Computed values

| compound | space group | theory | computed band gap [eV] |
|---|---|---|---|
| SnAsSe$_{3}$ | R$\bar{3}$ | HSE06@PBE | 0.57 |